Calculated properties

When Ti-site Os in rutile titanium(IV) oxide (#136) (net spin 3 μB at charge +1 and 2 μB at charge 0) is calculated with r2SCAN (remark: depends on the cell's size; this method missed its lab check), the transition level above valence band (+1/0) is 1.69 eV and the transition level below conduction band (+1/0) is 0.52 eV.
We ran r2SCAN on C interstitial at the Σ5 (210)[001] symmetric tilt GB in fcc Cu (one C atom per 0.14 nm² of boundary, pulled along its normal at 0 K with the lateral lattice held, 30-site bicrystal 3.6 Å across at its narrowest with boundaries 12 Å apart, strain counted from the clean bicrystal's length, tension positive) and found that its normal stress (at 0% strain) is -2.7 GPa, its normal stress (at 3% strain) is 4.0 GPa, its normal stress (at 6% strain) is 9.3 GPa, its normal stress (at 9% strain) is 13.4 GPa, its normal stress (at 12% strain) is 16.3 GPa and its normal stress (at 15% strain) is 18.6 GPa.
When O-site vacancy in amorphous quaternary In–Ga–Zn–O, In:Ga:Zn = 2:3:1 (174-atom sample no. 4) is calculated with HSE06 (relaxed in HSE06) + transition-state theory with r²SCAN prefactors (remark: a learned potential made the glass; not checked against measurements; corrected for the glass's own relaxation), the log10 of the defect's diffusivity in cm²/s (charge +2, at 100 °C) is -17.2, the log10 of the defect's diffusivity in cm²/s (charge +2, at 200 °C) is -13.8, the log10 of the defect's diffusivity in cm²/s (charge +2, at 300 °C) is -11.6 and the log10 of the defect's diffusivity in cm²/s (charge +2, at 400 °C) is -9.9.
When the 19 O atoms (those within 4 Å of the defect) at an O vacancy with one H 3.3 Å away (charge -1; as H on metal; the missing O was bonded to 3 In and 1 Zn; the metals nearest to the vacant site are In at 1.8 Å, In at 1.9 Å, In at 2.0 Å, In at 3.4 Å and In at 3.5 Å) in a-InZnO (In:Zn = 2:1) is calculated with r2SCAN (remark: not checked against measurements; a learned potential made the glass; metals trap two of the electrons, and in HSE06 such forms are almost never as stable as charge +1; without the cell's charged background, about 0.2 eV higher per unit of positive charge), the mean initial-state O 1s binding-energy shift (relative to the same atoms without the defect) is 0.03 eV.